PBE+D3(BJ) gives HgS₂ (space group Pa3̄, No. 205) (remark: without LO-TO splitting) a highest phonon wavenumber at q = 0 (without LO–TO splitting) of 477 1/cm. PET-OMAD-S (machine-learned potential) predicts that In₃SbSeTe₅ (space group Cm, No. 8) (remark: without LO-TO splitting) has a highest phonon wavenumber at q = 0 (without LO–TO splitting) of 169 1/cm. PBEsol predicts that Na₂InGa (space group F4̄3m, No. 216) (remark: without LO-TO splitting) has a highest phonon wavenumber at q = 0 (without LO–TO splitting) of 185 1/cm. PET-OMat-S (machine-learned potential) gives In7P5As2 (space group Imm2) (Imm2 order with 29% unlike pairs) (remark: without LO-TO splitting) a highest phonon wavenumber at q = 0 (without LO–TO splitting) of 316 1/cm.